Rb2FeI4 [P21/m, #11] was studied in r2SCAN+rVV10, where its theoretical density equals 4.12 g/cm3, its E_hull (compound itself excluded from the hull) equals 9 meV atom⁻¹ and its cohesive energy of the solid equals 2.89 eV per atom.

Within r2SCAN+U, BiFeO4 [I41md, #109] is found to have a theoretical density of 7.49 g/cm3 and an E_hull (compound itself excluded from the hull) of 43 meV atom⁻¹.

Within r2SCAN+U, LiBe2FeO4 [R-3m, #166] is found to have a theoretical density of 3.72 g/cm3 and an E_hull (compound itself excluded from the hull) of 121 meV atom⁻¹.

Within GGA-PBE, Nb2VGa [P42/mmc, #131] is found to have a theoretical density of 7.80 g/cm3, a cohesive energy of the solid of 5.63 eV per atom and a N(E_F) of 1.36 per eV per atom.

Co2S7 [P21/m, #11] was studied in r2SCAN+rVV10, where its theoretical density equals 3.53 g/cm3, its E_hull (compound itself excluded from the hull) equals -5 meV atom⁻¹ and its cohesive energy of the solid equals 3.84 eV per atom.

Within DFT-LDA, V2Pt3 [I4/mmm, #139] is found to have a theoretical density of 16.63 g/cm3 and a N(E_F) of 0.65 per eV per atom.

Within r2SCAN+rVV10, CsNa4Br5 [I4mm, #107] is found to have a theoretical density of 3.34 g/cm3, an E_hull (compound itself excluded from the hull) of 93 meV atom⁻¹ and a cohesive energy of the solid of 3.03 eV per atom.

Co3O2(BO3) [P2/m, #10] was studied in r2SCAN+U, where its theoretical density equals 5.37 g/cm3 and its E_hull (compound itself excluded from the hull) equals 29 meV atom⁻¹.

Within GGA-PBE, Er3O4Br [Cmcm, #63] is found to have a theoretical density of 7.88 g/cm3 and an E_hull (compound itself excluded from the hull) of 0 meV atom⁻¹.

LiLaSnP2 [P21/c, #14] was studied in r²SCAN, where its theoretical density equals 4.21 g/cm3, its E_hull (compound itself excluded from the hull) equals 16 meV atom⁻¹ and its cohesive energy of the solid equals 4.07 eV per atom.

DyB3O6 [P21/c, #14] was studied in r2SCAN+rVV10, where its theoretical density equals 4.14 g/cm3 and its E_hull (compound itself excluded from the hull) equals 136 meV atom⁻¹.

Within r²SCAN, CsCu2I2Br [Cmcm, #63] is found to have a theoretical density of 4.84 g/cm3 and a cohesive energy of the solid of 2.84 eV per atom.

FeCr2O7 [P1, #1] was studied in r2SCAN+U, where its theoretical density equals 3.03 g/cm3 and its N(E_F) equals 0.11 per eV per atom.

Within r2SCAN+rVV10, V5O4F2 [P-3m1, #164] is found to have a theoretical density of 5.26 g/cm3 and a cohesive energy of the solid of 5.89 eV per atom.

RbTaF6 [R-3] was studied in r2SCAN+rVV10, where its theoretical density equals 5.13 g/cm3, its E_hull (compound itself excluded from the hull) equals -60 meV atom⁻¹ and its cohesive energy of the solid equals 5.36 eV per atom.

BaAc2P2 [I4/mmm, #139] was studied in r²SCAN, where its theoretical density equals 5.73 g/cm3, its cohesive energy of the solid equals 4.51 eV per atom and its N(E_F) equals 0.656 per eV per atom.

Na2FeO3 [C2/c, #15] was studied in r²SCAN, where its theoretical density equals 3.28 g/cm3, its E_hull (compound itself excluded from the hull) equals 12 meV atom⁻¹ and its cohesive energy of the solid equals 4.22 eV per atom.

Na2LaGdTe4 [Cccm, #66] was studied in r2SCAN+rVV10, where its theoretical density equals 5.43 g/cm3, its E_hull (compound itself excluded from the hull) equals 22 meV atom⁻¹ and its cohesive energy of the solid equals 4.17 eV per atom.

ScTiSi [Pnma] was studied in GGA-PBE, where its theoretical density equals 3.69 g/cm3, its E_hull (compound itself excluded from the hull) equals 59 meV atom⁻¹, its cohesive energy of the solid equals 5.29 eV per atom and its N(E_F) equals 1.13 per eV per atom.

Within r2SCAN+rVV10, Cs2TiI6 [Fm-3m, #225] is found to have a theoretical density of 4.79 g/cm3, an E_hull (compound itself excluded from the hull) of -64 meV atom⁻¹ and a cohesive energy of the solid of 3.02 eV per atom.

CdHfO3 [R32, #155] was studied in r²SCAN, where its theoretical density equals 8.68 g/cm3, its E_hull (compound itself excluded from the hull) equals 64 meV atom⁻¹ and its cohesive energy of the solid equals 5.91 eV per atom.

RaHfF6 [R-3m, #166] was studied in r2SCAN+rVV10, where its theoretical density equals 6.77 g/cm3, its E_hull (compound itself excluded from the hull) equals 11 meV atom⁻¹ and its cohesive energy of the solid equals 5.88 eV per atom.

Within r²SCAN, ThAuIn [P63mc, #186] is found to have a theoretical density of 11.24 g/cm3, an E_hull (compound itself excluded from the hull) of -68 meV atom⁻¹ and a cohesive energy of the solid of 4.62 eV per atom.

Within rev-vdW-DF2, LiIO4 [P21/c, #14] is found to have a theoretical density of 4.83 g/cm3 and an E_hull (compound itself excluded from the hull) of 131 meV atom⁻¹.

Na2BeSnS4 [I-42m, #121] was studied in r2SCAN+rVV10, where its theoretical density equals 3.19 g/cm3, its E_hull (compound itself excluded from the hull) equals 106 meV atom⁻¹ and its cohesive energy of the solid equals 3.73 eV per atom.

La2UO6 [C2/m, #12] was studied in r²SCAN, where its theoretical density equals 7.92 g/cm3 and its cohesive energy of the solid equals 7.05 eV per atom.

RbSbOF4 [P-1, #2] was studied in r²SCAN, where its theoretical density equals 3.94 g/cm3 and its cohesive energy of the solid equals 3.97 eV per atom.

Within r²SCAN, Lu2Ni14As3 [R3m, #160] is found to have a theoretical density of 9.86 g/cm3, an E_hull (compound itself excluded from the hull) of 82 meV atom⁻¹, a cohesive energy of the solid of 4.66 eV per atom and a N(E_F) of 0.68 per eV per atom.

Cr7Se9Br3 [P1, #1] was studied in r²SCAN, where its theoretical density equals 5.15 g/cm3 and its cohesive energy of the solid equals 3.55 eV per atom.

Pb2AlBr7 [P1] was studied in r²SCAN, where its theoretical density equals 4.45 g/cm3, its E_hull (compound itself excluded from the hull) equals 30 meV atom⁻¹ and its cohesive energy of the solid equals 2.99 eV per atom.

Within r2SCAN+rVV10, MnCoSi2 [P21, #4] is found to have a theoretical density of 6.39 g/cm3, an E_hull (compound itself excluded from the hull) of 43 meV atom⁻¹, a cohesive energy of the solid of 4.92 eV per atom and a N(E_F) of 0.30 per eV per atom.

VMoC2 [P63/mmc] was studied in r²SCAN, where its theoretical density equals 7.16 g/cm3, its cohesive energy of the solid equals 6.60 eV per atom and its N(E_F) equals 0.25 per eV per atom.